hexafluorobutadiene adsorbed on Ir(111), with a quarter layer of O in fcc hollows (2×2), coverage 0.98 per nm², intact
functional: r²SCAN+rVV10
remark: at best metastable, as a reacted form is lower in r2SCAN+rVV10; a bond of the surface opens
shortest bond from adsorbate F to surface Ir: 2.33 Å
shortest bond from adsorbate C to surface Ir: 2.07 Å
shortest bond from adsorbate C to surface O: 1.29 Å
largest change in C-C bond length on adsorption: 0.203 Å
largest change in C-F bond length on adsorption: 0.158 Å